Simulation summary

SrCaIn4O8 in F-43m; DFT-PBEsol; electron band mass: 0.30 m_e